Compound	Space group	Theory	Remark	Formation energy [eV/atom]
MgBeSbH	P3m1	LAK	-	0.02
W2Nb3C5	P-6m2	r²SCAN+rVV10	-	-0.24
Cs2AgRhCl6	P-3m1	DFT-PBEsol	-	-1.25
Mg2LiInSe4	Cm	DFT-PBEsol	-	-1.01
PdAgZn	I4mm	r²SCAN+rVV10	-	-0.29
LuAP (LuAlO3)	P21/m	DFT (LDA)	-	-3.59
Si9C	R3m	DFT-r2SCAN	-	0.19
Ba3InO	Pm-3m	DFT-r2SCAN	-	-1.40
Ni4ZnAs3	P-6m2	PET-OMat-S (machine-learned potential)	-	-0.22
RbKAuBi	Ama2	mBEEF	-	-0.54
KSc2F7	Cmmm	DFT-PBEsol	-	-3.78
TiWTaC3	Imm2	mBEEF	doubtful: it includes the strain energy of another functional's geometry	-0.47